First-principles data

Zr₃TaNi₂ (Fmm2) by EAM (force field) => shear modulus (Hill average) 48.27 GPa, Young's modulus (Hill average) 130.1 GPa, Poisson's ratio (Hill average) 0.347, longitudinal speed of sound in a polycrystal 4.728 km/s, transverse speed of sound in a polycrystal 2.286 km/s, elastic Debye temperature 296.7 K
Ga₄Al₃Sb₇ (R3m) by PET-OMAD-S (machine-learned potential) => shear modulus (Hill average) 27.50 GPa, Young's modulus (Hill average) 69.22 GPa, elastic constant C11 89.77 GPa, elastic constant C12 29.17 GPa, elastic constant C13 23.75 GPa, elastic constant C33 96.87 GPa
MgSnN₂ (I-42d) by PET-OMat-S (machine-learned potential) => shear modulus (Hill average) 62.87 GPa, Young's modulus (Hill average) 160.2 GPa, elastic constant C11 165.4 GPa, elastic constant C12 90.18 GPa, elastic constant C13 96.30 GPa, elastic constant C33 169.2 GPa
ordered K₂NaAs₀.₅Sb₀.₅ (P-6m2) by SevenNet-l3i5 (machine-learned potential) => shear modulus (Hill average) 7.71 GPa, Young's modulus (Hill average) 19.70 GPa, elastic constant C11 28.03 GPa, elastic constant C12 13.41 GPa, elastic constant C13 8.04 GPa, elastic constant C33 20.63 GPa
MgZn₂Se₃ (P-3m1) by DFT (PBEsol) => shear modulus (Hill average) 40.49 GPa, Young's modulus (Hill average) 103.1 GPa, elastic constant C11 129.5 GPa, elastic constant C12 50.75 GPa, elastic constant C13 47.26 GPa, elastic constant C33 132.1 GPa
Ti₂MoC (C2/m) by MACE-MPA-0 (machine-learned potential) => shear modulus (Hill average) 60.03 GPa, Young's modulus (Hill average) 161.6 GPa, Poisson's ratio (Hill average) 0.346, longitudinal speed of sound in a polycrystal 6.329 km/s, transverse speed of sound in a polycrystal 3.069 km/s, elastic Debye temperature 433.7 K
C₄Nb₇Mo (P3m1) by PET-MAD-S 1.6 (machine-learned potential) => shear modulus (Hill average) 70.02 GPa, Young's modulus (Hill average) 189.0 GPa, highest zone-centre vibration of the computed cell 618.1 cm⁻¹, energy of mixing from CMo2 and CNb2 in the P-3m1 structure -4.904 meV/atom, Poisson's ratio (Hill average) 0.350, longitudinal speed of sound in a polycrystal 6.199 km/s
Zr₄InC₂Se (P-6m2) by SevenNet-0 (machine-learned potential) => shear modulus (Hill average) 50.78 GPa, Young's modulus (Hill average) 134.2 GPa, elastic constant C11 189.8 GPa, elastic constant C12 81.82 GPa, elastic constant C13 96.03 GPa, elastic constant C33 204.3 GPa
Ti₂MoGa (P4/mmm) by PET-OMat-S (machine-learned potential) => shear modulus (Hill average) 57.76 GPa, Young's modulus (Hill average) 151.6 GPa, elastic constant C11 220.2 GPa, elastic constant C12 113.1 GPa, elastic constant C13 91.05 GPa, elastic constant C33 191.3 GPa
AgAlSnTe3S (P1) by MACE-MPA-0+D3(BJ) (machine-learned potential) => shear modulus (Hill average) 12.68 GPa, Young's modulus (Hill average) 33.42 GPa, highest zone-centre vibration of the computed cell 374.7 cm⁻¹, energy of mixing from AgAlSnTe4 and AgAlSnS4 in the I-4 structure 19.44 meV/atom, Poisson's ratio (Hill average) 0.317, longitudinal speed of sound in a polycrystal 2.996 km/s
MoFe₈ (I4/mmm) by PET-OMat-S (machine-learned potential) => shear modulus (Hill average) 80.18 GPa, Young's modulus (Hill average) 208.1 GPa, elastic constant C11 251.5 GPa, elastic constant C12 121.3 GPa, elastic constant C13 138.4 GPa, elastic constant C33 244.9 GPa
WAlO4 (C2/m) by PET-OMAD-S (machine-learned potential) => shear modulus (Hill average) 142.4 GPa, Young's modulus (Hill average) 357.8 GPa, Poisson's ratio (Hill average) 0.256, longitudinal speed of sound in a polycrystal 7.532 km/s, transverse speed of sound in a polycrystal 4.312 km/s, elastic Debye temperature 663.6 K
YRhC2 (Amm2) by MACE-MPA-0 (machine-learned potential) => shear modulus (Hill average) 70.46 GPa, Young's modulus (Hill average) 184.0 GPa, Poisson's ratio (Hill average) 0.306, longitudinal speed of sound in a polycrystal 6.202 km/s, transverse speed of sound in a polycrystal 3.280 km/s, elastic Debye temperature 456.4 K
In₄BP₅ (I-4m2) by PET-MAD-S 1.6 (machine-learned potential) => shear modulus (Hill average) 37.00 GPa, Young's modulus (Hill average) 95.61 GPa, elastic constant C11 125.2 GPa, elastic constant C12 38.60 GPa, elastic constant C13 58.57 GPa, elastic constant C33 130.9 GPa
Cs₂ScInI₄Br₂ (P-1) by SevenNet-l3i5 (machine-learned potential) => shear modulus (Hill average) 3.18 GPa, Young's modulus (Hill average) 8.64 GPa, Poisson's ratio (Hill average) 0.356, longitudinal speed of sound in a polycrystal 1.881 km/s, transverse speed of sound in a polycrystal 0.889 km/s, elastic Debye temperature 83.72 K
ordered HfSi₀.₅Ge₀.₅O₄ (I-4m2) by PET-OMAD-S (machine-learned potential) => shear modulus (Hill average) 97.28 GPa, Young's modulus (Hill average) 254.2 GPa, highest zone-centre vibration of the computed cell 963.7 cm⁻¹, energy of mixing from HfSiO4 and HfGeO4 in the I41/amd structure 6.052 meV/atom, Poisson's ratio (Hill average) 0.307, longitudinal speed of sound in a polycrystal 6.920 km/s